{"compound": "free-standing 2H-MoS₂ monolayer with an adsorbed Au atom", "method": "r²SCAN+rVV10", "most stable charge with Fermi level in mid gap [e]": 0.00}
{"compound": "Pd interstitial inside the layer of free-standing monolayer 2H-WSe₂", "method": "rev-vdW-DF2", "most stable charge with Fermi level in mid gap [e]": 0.00}
{"compound": "free-standing hexagonal BN monolayer with one N atom replaced by CH", "method": "HSE06 hybrid DFT", "most stable charge with Fermi level in mid gap [e]": 0.00, "only stable charge [e]": 0.00}
{"compound": "free-standing 2H-WS₂ monolayer with an adsorbed Te atom", "method": "dielectric-dependent range-separated hybrid r²SCAN", "remark": "a charge is only barely stable", "most stable charge with Fermi level in mid gap [e]": 0.00, "highest stable charge [e]": 1, "lowest stable charge [e]": -1}